First-principles data

Within MS2, an ultrathin sheet of Ga1 In3 Se4 (remark: doubtful) is found to have an electron affinity of 4.20 eV.
Within DFT (PBE), a sheet of Mo2SSe3 (+3.2% uniaxial strain along a shortest lattice vector, other dimensions held) (remark: doubtful) is found to have an electron affinity of 4.06 eV.
Within revPBE, a sheet of Hf2Ti2S4TeSe3 (-1.5% uniaxial strain along a shortest lattice vector) (remark: doubtful) is found to have an electron affinity of 5.26 eV.
A sheet of GeS was studied in DFT (PBEsol) (remark: doubtful: it relaxed to a cell whose proportions differ from the given one's by over 8%), where its electron affinity equals 3.38 eV.
Within DFT (PBEsol), an ultrathin sheet of Mo1 S2 Se2 W1 is found to have an electron affinity of 4.03 eV.
Within HSE06@PBE, an ultrathin sheet of Cl3 Mo1 (strained +1.2% along both in-plane axes) is found to have an electron affinity of 4.27 eV.
An ultrathin sheet of Pt1 S2 Se2 Sn1 (uniaxial strain of +0.5% in the sheet plane, transverse to the shortest primitive vector) was studied in r2SCAN meta-GGA (remark: doubtful), where its electron affinity equals 4.62 eV.
A sheet of GeSe (+1.6% uniaxial strain along a shortest lattice vector) was studied in DFT (PBEsol), where its electron affinity equals 3.54 eV.